Simulation summary

[r2SCAN] disodium metasilicate (Na2SiO3) (No. 36): mass per unit volume = 2.65 g/cm3, formation energy ΔEcp relative to the most competing phases = -52 meV per atom, E_coh = 5.11 eV atom⁻¹; vs measured: density 2.614 g/cm³
[HSE06] Rb2PdI5Br (I4mm): computed lowest direct bandgap = 0.41 eV
[r2SCAN] NiV4S8 (No. 2): average volume per atom = 16.9 Å3/atom
[r2SCAN+rVV10] Li2PtAu (Fm-3m): average volume per atom = 13.1 Å3/atom
[optB86b-vdW] plumbous oxide (PbO) (No. 59): mass per unit volume = 9.11 g/cm3, formation energy ΔEcp relative to the most competing phases = -191 meV per atom; vs measured: PbO (phase not stated): density 9.3 g/cm³
[r2SCAN] K2LaRu2O7 (I4/mmm): mass per unit volume = 5.37 g/cm3, E_coh = 5.12 eV atom⁻¹, DOS at EF = 0.11 per eV per atom
[PBEsol+DMFT at 600 K with a fixed double counting, paramagnetic] NaCo8S8 (No. 225), double counting: fixed, kelvin: 600: computed paramagnetic-phase band gap from dynamical mean-field theory = 0.0 eV, m*/m_band (DMFT) = 1.9, Sommerfeld coefficient γ per formula unit from DMFT = 54.9 mJ/(mol K²), largest PM-state long-lived site magnetic moment along one axis calculated with DMFT = 0.6 μB, largest unscreened (instantaneous) local moment along one axis within DMFT = 1.68 μB
[r2SCAN] LuCuSi (No. 194): mass per unit volume = 8.50 g/cm3, formation energy ΔEcp relative to the most competing phases = -47 meV per atom, E_coh = 4.98 eV atom⁻¹, DOS at EF = 0.34 per eV per atom
[r2SCAN+rVV10] Zr2BCl2 (No. 164): enthalpy of formation = -1.66 eV atom⁻¹
[PBE] CrFeAs (No. 189): average volume per atom = 12.9 Å3/atom
[HSE06] MnPdF6 (No. 225): site magnetic moment (max.) = 2.63 μB, spontaneous magnetization = 0.47 T, energy change from FM to the most stable non-FM ordering = 32 meV per magnetic atom
[derived from r2SCAN and from the RPA on formation and cohesion (on PBEsol's orbitals)] B2 TiOs: formation energy difference (RPA − DFT) = 0.09 eV atom⁻¹
[r2SCAN+U] Li2Co3NbO8 (No. 186): magnetic moment per atom = 0.00 μ_B/atom
[r2SCAN] Ba2CaWH6 (No. 225): bulk modulus = 58 GPa
[r2SCAN] (N3S4)(HSO4) (No. 1): average volume per atom = 16.7 Å3/atom
[r2SCAN+U+rVV10] MnNbF6 (No. 2) (remark: the magnetic order is undecided): magnetic moment per atom = 0.00 μ_B/atom
[r2SCAN+U] AlMoO4 (No. 2): shear modulus of elasticity = 111 GPa, elastic modulus (E) = 287 GPa
[r2SCAN+U] Ni7O8 (No. 225): enthalpy of formation = -1.17 eV atom⁻¹
[PBE] PtSnS (No. 29): magnetic moment per atom = 0.00 μ_B/atom
[r2SCAN] ZrBe2Si2 (No. 123), NSP calculation: enthalpy of formation = -0.17 eV atom⁻¹
[r2SCAN+U] Sc3V2F15 (No. 25): computed lowest direct bandgap = 1.81 eV
[r2SCAN+rVV10] KTi3Cl6 (C2/m): computed lowest direct bandgap = 0.39 eV
[r2SCAN+rVV10] Pb2(IO3)F3 (No. 12): enthalpy of formation = -1.58 eV atom⁻¹
[r2SCAN+rVV10] K2MgSiSe4 (No. 121): mass per unit volume = 3.57 g/cm3, formation energy ΔEcp relative to the most competing phases = -5 meV per atom, E_coh = 3.63 eV atom⁻¹
[r2SCAN+rVV10] CdVBr6 (C2): enthalpy of formation = -0.94 eV atom⁻¹
[r2SCAN+rVV10] nickelous iodide (NiI2) (No. 58): magnetic moment per atom = 0.00 μ_B/atom
[r2SCAN] Cs2ReCl6 (Fm-3m): site magnetic moment (max.) = 1.84 μB, spontaneous magnetization = 0.00 T, energy change from FM to the most stable non-FM ordering = -5 meV per magnetic atom
[r2SCAN] NiCoMnSe3 (No. 9): magnetic moment per atom = 0.00 μ_B/atom
[r2SCAN] MnFe2Au (P4/nmm): computed electronic band gap = 0.00 eV
[r2SCAN] LiHF2 (R-3m): magnetic moment per atom = 0.00 μ_B/atom
[PBE] triuranium silicide (U3Si) (No. 225): magnetic moment per atom = 0.00 μ_B/atom
[r2SCAN+D4] H3POCl2 (P1): magnetic moment per atom = 0.00 μ_B/atom